Computed values

Crystal	Space group	Functional	Remark	Energy of mixing from Rh3Co3Al2 and Ag3Co3Al2 in the Pm structure [meV/atom]
monoclinic Ag3Rh3Co6Al4	Cm	DFT (PBEsol)	doubtful: the cell and its end members may not have kept one structure	74.37
orthorhombic Ag5RhCo6Al4	Fmm2	hybrid DFT (HSE06)	doubtful: it includes the strain energy of another functional's geometry	24.45